Calculated properties

* gas-phase dissociation CHCl=CHCl → CHClCH + Cl, parent molecule: (Z)-1,2-dichloroethylene: CCSD(T)//ωB97X-D3(BJ) (remark: not checked against measurements) bond strength (BDE, 0 K) 3.98 eV
* amorphous In-Zn-O with In:Zn = 2:1, In atom (with a share of the trapped electrons; neighbours O at 2.14, 2.14, 2.16 and 2.16 Å; nearest metal In at 2.80 Å; 3.5 Å from the defect) at interstitial H (charge -1; as a hydroxyl; nearest metals In at 2.5 Å, In at 2.8 Å, In at 2.8 Å, In at 3.1 Å and In at 3.4 Å): LAK ΔSCF on r2SCAN geometries (remark: not checked against measurements; a learned potential made the glass; metals trap two of the electrons, and in HSE06 such forms are almost never as stable as charge +1; includes a lasting rearrangement of the glass; without the cell's charged background, about 0.2 eV higher per unit of positive charge) In 3d core-level binding energy shift relative to the In average in the defect-free film -0.58 eV
* Ru in place of one Mo atom 4.1 Å below the Si-terminated Mo3Si(110) surface: rev-vdW-DF2 vertical position of Ru above the clean surface's outermost atoms -4.11 Å, off-site displacement of Ru 0.03 Å, Ru–Mo nearest-neighbour distance 2.45 Å, Ru–Si nearest-neighbour distance 2.71 Å, Bader charge on Ru -0.56 e, Δr_max (host atoms) 0.02 Å
* Ge(110) with a monolayer of H (one on each outermost Ge atom), etch step (*Ge)(*GeH)2GeH + HF(g) → (*Ge)(*GeH)2GeF + H2(g) (HF replacing H), in-plane cell area of 1.36 nm²: r2SCAN+rVV10 (remark: this method missed its lab check on barriers) intrinsic activation barrier (referenced to the adsorbed reactants) 1.39 eV, TS energy relative to isolated reactants 1.24 eV, E(TS) − E(adsorbed products) 1.70 eV
* Si(100)-(2×1), with one H on each dimer atom, reaction Si-H* + HfCl4 → Si-HfCl3* + HCl (ligand exchange on a hydrogen-ended surface), 1.18 nm² cell: transition-state theory on RPBE//r2SCAN+rVV10 (remark: not checked against measurements; the products lie above the transition state) log₁₀ of the rate of crossing the barrier from the gas, per free site, in s⁻¹, at p = 1 Torr and T = 100 °C -28.6, log₁₀ of the rate of crossing the barrier from the gas, per free site, in s⁻¹, at p = 1 Torr and T = 200 °C -22.2, log₁₀ of the rate of crossing the barrier from the gas, per free site, in s⁻¹, at p = 1 Torr and T = 300 °C -17.9, log₁₀ of the rate of crossing the barrier from the gas, per free site, in s⁻¹, at p = 1 Torr and T = 400 °C -14.9
* monoclinic hafnium dioxide, complex of a missing oxygen atom and a substitutional lanthanum impurity at the hafnium site, charge +2, spin 1/2, on the O site with 3 Hf at a mean 2.08 Å, about C1 symmetry, nucleus: La with 8 O at 2.22 to 3.26 Å, part of the defect, 3.26 Å from the atom with the most spin: HSE06 hybrid DFT (remark: the isotropic part lacks core polarization) smallest-magnitude principal value of the ¹³⁹La hyperfine tensor -6.49 MHz, ¹³⁹La A-tensor principal component (intermediate in magnitude) -8.22 MHz, eigenvalue of the ¹³⁹La hyperfine interaction tensor with the largest absolute value -9.51 MHz
* gas-phase ion-pair formation e⁻ + SiMe3(nPr) → SiMe2(nPr)⁺ + CH3⁻ + e⁻: ωB97M-V//ωB97X-D3(BJ) (remark: not checked against measurements) thermodynamic threshold energy at 0 K 9.83 eV
* F⁻ formation from gaseous MoFCl by electron-induced ion-pair dissociation, leaving MoCl⁺: B2GP-PLYP-D3(BJ)//ωB97X-D3(BJ) (remark: not checked against measurements) thermodynamic threshold energy at 0 K 9.78 eV
* ScOs2 (P63/mmc), r2SCAN structure: LAK Sharvin conductance per unit area through the (0001) plane 0.930 ×10¹⁵ S/m², Sharvin conductance per unit area through the (10-10) plane 0.466 ×10¹⁵ S/m², Sharvin conductance per unit area through the (11-20) plane 0.475 ×10¹⁵ S/m², Sharvin conductance per unit area through the (10-11) plane 0.660 ×10¹⁵ S/m²
* gas-phase reaction Sb(OiPr)3 → SbH(OiPr)2 + Me2CO: transition-state theory on r2SCAN-D4//PBE0-D3(BJ) (remark: not checked against measurements) log10 of the high-pressure-limit unimolecular rate constant k∞ in s⁻¹ at 200 °C -3.6, log10 of the high-pressure-limit unimolecular rate constant k∞ in s⁻¹ at 300 °C -0.6, log10 of the high-pressure-limit unimolecular rate constant k∞ in s⁻¹ at 400 °C 1.5
* the third transition state in the aqueous cleavage of the Si-H bond of Si(GeH3)(SiH3)(OH)-H (a cluster model of SiGe) by F⁻, 3 further explicit waters, etchant at 1 mol/L, associative path; at this point: 2 H transfers: ωB97M-V/SMD//B3LYP-D4 IAO charge on the central Si atom 1.15 e, IAO-derived partial atomic charge on the H being displaced -0.48 e
* Bi at the coincidence interface of Cu(111) with Ru(0001), substituting for Cu 3.2 Å from the interface plane, one solute atom per 0.72 nm², matched at 13:12 surface cells, rotated by 16.1°, Ru strained by -2.7% and -2.7%: r2SCAN meta-GGA (remark: not checked against measurements; an idealized interface, with no sites tried inside the Ru) E_seg relative to a substitutional site in bulk Cu (negative if bound) -0.04 eV
* GaP (gallium(III) phosphide), phosphorus monovacancy (V_P), [defect] = 1×10²⁰ cm⁻³, q = +1, ignoring scattering from mobile carriers: HSE06 (partly with r2SCAN force constants) + T-matrix and Boltzmann transport (remark: the same calculation in r2SCAN missed its lab check on dopants that give free carriers; the defect's scattering is probably a little low; a lower structure may have been missed; this charge state may not be the stable one; rough, as an atom is too loosely held to be harmonic) 200 K lattice thermal conductivity 32.8 W m-1 K-1, 400 K lattice thermal conductivity 20.3 W m-1 K-1, 600 K lattice thermal conductivity 15.3 W m-1 K-1
* 3-layer stack of WSi2N4 in AbBcBbA CaAbAaC AcCbCcA stacking, stacking sequence read from the bottom up, capital letters denote anions: r2SCAN+rVV10 (remark: not checked against measurements) ΔV (electrostatic potential averaged over atomic sites, layer 2 − layer 1, counted from the bottom) -124.2 mV, Δn_e transferred upwards from layer 1 to layer 2 2.70 ×10¹² cm⁻², ΔV (electrostatic potential averaged over atomic sites, layer 3 − layer 2, counted from the bottom) -5.2 mV, Δn_e transferred upwards from layer 2 to layer 3 0.00 ×10¹² cm⁻²
* a-SiO2 with an OH site density of 4.1 sites/nm², ZrCl4 adsorbed, cell footprint 1.45 nm², gas pressure set to 10 Pa: transition-state theory on ωB97M-V//r2SCAN+rVV10 (remark: not checked against measurements; one patch of a glass that a learned potential made; the slab has a lower form) log10 of the equilibrium fractional coverage by the intact molecule at 250 °C, ignoring reactions -0.7
* CH2C(CH)O adsorbed on Rh(111): r2SCAN+rVV10//rev-vdW-DF2 (remark: the same calculation in rev-vdW-DF2 missed its lab check; the slab's lower magnetic state isn't used) energy of formation from CH4(g), H2O(g) and H2(g) 3.53 eV
* gaseous TeH(iPr), name: hydrido(isopropyl)tellurium: binary-encounter-Bethe (BEB) theory on Hartree-Fock orbitals with an ωB97M-V threshold (remark: not checked against measurements) total electron-impact ionization cross section at 10 eV 0.684 Å², total electron-impact ionization cross section at 12 eV 1.59 Å², total electron-impact ionization cross section at 15 eV 3.23 Å², total electron-impact ionization cross section at 20 eV 6.31 Å², total electron-impact ionization cross section at 30 eV 10.5 Å², total electron-impact ionization cross section at 50 eV 13.4 Å²
* gas-phase reaction Ga(dmap) + H2O → Ga(OH) + Hdmap, dmap: 1-dimethylamino-2-propoxo: transition-state theory on ωB97M-V//PBE0-D3(BJ) (remark: not checked against measurements; the saddle lies below the separated products; the reactants first form a complex; the barrier from the reactants' complex may be much higher) log10 of the reaction frequency per molecule (s⁻¹) in 100 Pa of co-reactant at 200 °C 3.2, log10 of the reaction frequency per molecule (s⁻¹) in 100 Pa of co-reactant at 300 °C 3.0, log10 of the reaction frequency per molecule (s⁻¹) in 100 Pa of co-reactant at 400 °C 2.9
* IrAl (CsCl prototype), Σ3 (112)[1-10] symmetric tilt grain boundary, P on Al site, 1 solute atom per 0.88 nm²: r2SCAN meta-GGA (remark: not checked against measurements) Rice-Wang strengthening energy per solute atom (positive = strengthening, negative = embrittling), solute in its most stable site on either fracture surface -2.46 eV, areal change in separation energy caused by the solute, for the most favorable site on either fracture surface -0.45 J m-2, E(solute at its most stable site on either fracture surface) − E(solute substituted in bulk IrAl) -3.65 eV
* halfway point of 1/6[11-2] slip on the (111) plane in random fcc Ir0.5Rh0.5, segregation not included: PBEsol on r2SCAN geometries (remark: not checked against measurements) gamma-surface energy (GSFE) 625 mJ/m²
* rhombohedral LaAlO3 (R-3c), vacancy of Al, in its lowest form at each charge: DD-r2SCAN (remark: rough, as the host's stress is far from linear; not checked against measurements) lowest principal value of the elastic dipole tensor for q = -3, E_F = E_VBM (positive = expansive) 11.8 eV, intermediate principal value of the elastic dipole tensor (positive = expansive) for charge state -3, Fermi level at the VBM 11.8 eV, largest principal value of the elastic dipole tensor in charge state -3 with the Fermi level at the VBM (positive for lattice expansion) 13.3 eV
* β-Si3N4(0001) with 6.0 OH/nm² and 6.0 NH/nm², reaction O-H* + MoCl5 → O-MoCl4* + HCl at a full inhibitor layer of (dimethylamino)trimethylsilane (bound by SiMe3(NMe2) + H* → SiC3H9* + C2H7N; 2.0 per nm²), supercell area of 1.50 nm²: optB88-vdW//r2SCAN+rVV10 (remark: not checked against measurements; the slab has a lower form) net reaction energy with reactants and products at infinite separation 0.65 eV
* the reaction 13/15 Al3Ta(s) + TaF5(g) → 14/15 Ta2Al(s) + 5/3 AlF3(s): r2SCAN+rVV10//rev-vdW-DF2 (remark: this method missed its lab check, putting depositions too far uphill) electronic reaction energy ΔE_r -5.95 eV, Δ_rG at 200 °C, p_i = 1 bar for every gas -4.73 eV, Δ_rG at 300 °C, p_i = 1 bar for every gas -4.49 eV, Δ_rG at 400 °C, p_i = 1 bar for every gas -4.26 eV
* a-In–Ga–Zn–O with cation ratio In:Ga:Zn = 3:1:1, In atom (bonded to 5 O; 3.06 Å from the defect) at an O vacancy holding one H (charge +1; as H on metal; the missing O was bonded to 2 In and 1 Zn; nearest metals In at 1.8 Å, Zn at 1.9 Å, In at 2.1 Å, In at 3.3 Å and Zn at 3.4 Å): r2SCAN meta-GGA (remark: not checked against measurements; a learned potential made the glass; includes a lasting rearrangement of the glass; without the cell's charged background, about 0.2 eV higher per unit of positive charge; with the core hole its sign may differ) initial-state In 1s core-level shift (CLS) from the mean In binding energy in the defect-free film 0.14 eV, ΔE_B(In 1s, initial state) with respect to the same site in the defect-free cell 0.18 eV